DFT results

Crystal  Case  Functional  Remark  Result
bare Mo(110)  reaction MoOCl4 → MoOCl3* + Cl* at a full inhibitor layer of 3-hexyne (bound by hexyne → C6H9* + ½ H2; 3.3 per nm²), 1.54 nm² cell  r2SCAN+rVV10  not checked against measurements; a product has no bond to the surface, and might desorb  reaction energy to the adsorbed products, relative to the separated reactants -2.26 eV
reaction C6H6* → cyclo[CCHCHCHCHCH]* + H* on Si-terminated C54-TiSi2(111)  -  rev-vdW-DF2  not checked against measurements  reaction energy for separately adsorbed reactants and products -0.01 eV
model SiOCH: methylated a-SiO2, 2.8 Si-CH3 nm⁻², 1.4 OH nm⁻²  reaction O-H* + BuCCH → O-(BuCCH·H)* (BuCCH = 1-hexyne), cell footprint 1.45 nm²  r2SCAN+rVV10  not checked against measurements; one patch of a glass that a learned potential made; the slab may have a lower form  reaction energy to the adsorbed products, relative to the separated reactants -1.81 eV
the reaction TaBr* + H* → Ta* + HBr* on Si-terminated TaSi2(10-12)  -  optB88-vdW//rev-vdW-DF2  this method puts whole depositions too far uphill  reaction energy for separately adsorbed reactants and products 2.73 eV
clean Si(001)-(2×1) terraces separated by rebonded SB steps  reaction Ge2H6(g) → Ge2H5* + H* (dissociative adsorption) at two neighbouring rebonded atoms at a step's foot (bare Si and bare Si), cell cross-section 4.73 nm² parallel to the surface  HSE06-D3(BJ)//r2SCAN+rVV10  not checked against measurements; a structure isn't fully relaxed; the steps were kept buckled, though a level form with spins is lower in some methods  energy of the product relative to the separated reactants -2.89 eV
conversion of surface-bound cyclo[CCCH2CH2CCHCH2CH] to cyclo[CCCH2CH2CCCH2CH] by O adatoms, with OH* as co-product, on Ir(111)  -  optB88-vdW//rev-vdW-DF2  not checked against measurements  reaction energy for separately adsorbed reactants and products 0.23 eV
hydroxylated monoclinic HfO2(-111) with 2.3 terminal and 2.3 bridging OH/nm²  reaction O-H* + GaEt3 → O-GaEt2* + C2H6 (first ligand exchange), cell cross-section 1.31 nm² parallel to the surface  rev-vdW-DF2//r2SCAN+rVV10  not checked against measurements; other bonds change too  E(separated products) − E(separated reactants) -2.14 eV; energy change from separated reactants to products still adsorbed on the surface -1.50 eV
a-Si3N4 with 4.3 NH2/nm² and 4.3 NH/nm²  reaction benzaldehyde → C7H6O* (in which the surface's Si-N bond parts), cell footprint 1.16 nm²  rev-vdW-DF2//r2SCAN+rVV10  not checked against measurements; its edge-sharing tetrahedra may be unusually reactive; one patch of a glass that a learned potential made; the slab has a lower form  reaction energy from the separated reactants to the adsorbed products, with the surface annealed -1.25 eV
splitting of surface-bound MoO(NH3)Cl into surface-bound MoO(NH2)Cl and one hydrogen adatom on the (001) face of beta-Mo2N terminated by molybdenum and nitrogen  -  RPBE//rev-vdW-DF2  this method puts whole depositions too far uphill  reaction energy for separately adsorbed reactants and products -0.17 eV
reaction of adsorbed Al(CH3)2 with adsorbed RhCl(CO)2 to form adsorbed Al(CH3)2Cl and Rh(CO)2 on Rh(211)  -  optB88-vdW//rev-vdW-DF2  this method puts whole depositions too far uphill  reaction energy for separately adsorbed reactants and products -0.10 eV
decomposition of surface-bound CH3CH2CH to surface-bound CH3CH2C and hydrogen adatom on Ru(10-15)  -  rev-vdW-DF2  not checked against measurements  reaction energy for separately adsorbed reactants and products -0.63 eV
surface dissociation step CH3N(CH)CH2CH2N(CH3)CH3* + * → CH3N(CH)CH2CH2N(CH2)CH3* + H* on Al/Co-terminated CoAl(110)  -  RPBE//rev-vdW-DF2  not checked against measurements  reaction energy for separately adsorbed reactants and products 0.36 eV
decomposition of surface-bound Ta(C2H4)I4 to surface-bound TaI4 and C2H4 on aluminum-terminated Al3Ta(110)  -  r2SCAN+rVV10//rev-vdW-DF2  this method puts whole depositions too far uphill  reaction energy for separately adsorbed reactants and products -0.64 eV
the reaction CF2C(O)CCO* → CFC(O)CCO* + F* on Cu(111)  -  rev-vdW-DF2  not checked against measurements  reaction energy for separately adsorbed reactants and products -0.16 eV
SiFI2* → SiI2* + F* step on the Si-terminated RhSi(011) slab (MnP prototype, axes b < a < c)  -  optB88-vdW//rev-vdW-DF2  not checked against measurements  reaction energy for separately adsorbed reactants and products -0.49 eV
otherwise H-passivated GaN(0001) slab with the 2×2 N-adatom structure  reaction SiH3* + H* → SiH4(g) (recombinative desorption) at an adatom and the nearest rest atom (N-SiH3 and Ga-H), cell cross-section 1.05 nm² parallel to the surface  rev-vdW-DF2//r2SCAN+rVV10  not checked against measurements  reaction energy to the separated products 3.27 eV; ΔE_r to the adsorbed product state, prior to desorption 2.81 eV; desorption energy of the gaseous product 0.46 eV
bare TiN(100) surface  reaction HfCl4 → HfCl3* + Cl* at a full inhibitor layer of acetylacetone (enol) (bound by Hacac → C5H7O2* + ½ H2; 3.4 per nm²), less one molecule per cell,, cell footprint 1.78 nm²  optB88-vdW//r2SCAN+rVV10  not checked against measurements  reaction energy to the adsorbed products, relative to the separated reactants -2.61 eV
step in which adsorbed CH3CH and adsorbed O react to give adsorbed CH3C and adsorbed OH on Co(0001)  -  r2SCAN+rVV10//rev-vdW-DF2  not checked against measurements  reaction energy for separately adsorbed reactants and products -0.36 eV
hydrogen loss from adsorbed SiH2I2 (SiH2I2* → SiHI2* + H*) on the Ni/Si-terminated NiSi(010) slab with bulk axes b < a < c  -  r2SCAN+rVV10//rev-vdW-DF2  not checked against measurements; a bond is so stretched that an adsorbate may be little more than its pieces  reaction energy for separately adsorbed reactants and products -0.73 eV
CH3CC(ads) → CH3C(ads) + C(ads) on Si-terminated Mo3Si(110)  -  rev-vdW-DF2  not checked against measurements  reaction energy for separately adsorbed reactants and products 0.89 eV
elementary step *HI → *H + *I on the Al/Ni-terminated (110) surface of NiAl  -  r2SCAN+rVV10//rev-vdW-DF2  not checked against measurements  reaction energy for separately adsorbed reactants and products -1.88 eV
elementary step *BO → *B + *O on the Al/Sc-terminated (111) surface of Al3Sc  -  rev-vdW-DF2  not checked against measurements; the surface itself rearranges; an adsorbed atom has sunk below the surface  reaction energy for separately adsorbed reactants and products -0.87 eV
the reaction Sc(Cp)* → Sc(cyclo[CCHCHCHCH])* + H* on Sc/Si-terminated ScSi(010) (axes c < a < b)  -  optB88-vdW//rev-vdW-DF2  this method puts whole depositions too far uphill; the program warned about an electronic state  reaction energy for separately adsorbed reactants and products -0.19 eV
hydroxylated (111) surface of bixbyite-type Y2O3, bearing 3.1 bridging OH groups per square nanometre  reaction OH* + MeSO3H → O3SMe* + H2O (surface group's replacement), cell cross-section 1.94 nm² parallel to the surface  HSE06-D3(BJ)//r2SCAN+rVV10  not checked against measurements  reaction energy at the most stable site found, from separated reactants to separated products -2.16 eV